First-principles data

CH3C(CH)NH adsorbed on the Al/Ni termination of NiAl(110) | rev-vdW-DF2 | shortest C–Ni bond length between adsorbate and surface: 2.00 Å | shortest C–Al bond length between adsorbate and surface: 2.07 Å | shortest N–Al bond length between adsorbate and surface: 1.90 Å | C–H bond length in the adsorbate: 1.10 Å | longest C-C bond length in the adsorbate: 1.50 Å | C–N bond length in the adsorbate: 1.33 Å
CH3C(CH)(CH3)NH2 adsorbed on Ni(111) | rev-vdW-DF2 | shortest C–Ni bond length between adsorbate and surface: 1.91 Å | shortest H–Ni bond length between adsorbate and surface: 1.81 Å | shortest N–Ni bond length between adsorbate and surface: 2.01 Å | C–H bond length in the adsorbate: 1.15 Å | longest C-C bond length in the adsorbate: 1.54 Å | C–N bond length in the adsorbate: 1.52 Å
CH3C(CH2)NH2 on Ni-terminated δ-Ni2Si(100), indexed with b < a < c | rev-vdW-DF2 | shortest C–Ni bond length between adsorbate and surface: 2.03 Å | shortest N–Ni bond length between adsorbate and surface: 2.04 Å | longest C-C bond length in the adsorbate: 1.50 Å | C–N bond length in the adsorbate: 1.46 Å